NbMo2Al6 (C222) was studied in PBEsol, where its density of states within about 0.2 eV of the Fermi energy equals 0.818 states/eV per atom.
Within PBE0@PBE, LiAgCl₂ (No. 166) (uniaxial strain ε = -3% along [0001]) is found to have a calculated energy gap of 4.87 eV.
BeSnAs₂ (No. 160) was studied in PET-MAD-S 1.6 (machine-learned potential) (remark: without LO-TO splitting), where its highest-frequency Γ mode without LO–TO splitting equals 457 1/cm.
Within r2SCAN, TiTaRu₂Si₄ (No. 10) (keeping the TiTaNi₂Si₄ lattice) is found to have a density of states within about 0.2 eV of the Fermi energy of 0.587 states/eV per atom.
Ba₃CrMn₂O₉ (No. 160) was studied in r2SCAN, where its maximum local spin moment equals 2.830 μ_B.
Within PBEsol, Mg2SnSiN4 (I-4) is found to have an elastic tensor component C13 of 131.2 GPa, an elastic tensor component C33 of 185.5 GPa, an elastic tensor component C44 of 124.2 GPa, a Poisson's ratio (Voigt–Reuss–Hill average) of 0.284, a longitudinal wave velocity of the polycrystalline aggregate of 7.712 km s⁻¹ and a v_t (polycrystal) of 4.233 km s⁻¹.
Hf₂GeSiO₈ (No. 82) ((110) biaxial strain, ε = +1.5%) was studied in PBE (remark: doubtful), where its strain-induced change in total energy equals 4.898 meV per atom.
PtNi₃SiGe₃ (No. 6) (uniaxial strain ε = -2.4% along [001]) was studied in PBEsol, where its density of states within about 0.2 eV of the Fermi energy equals 0.285 states/eV per atom, its strain-induced change in total energy equals 3.506 meV per atom and its σ (uniaxial, tension positive) equals -3.323 GPa.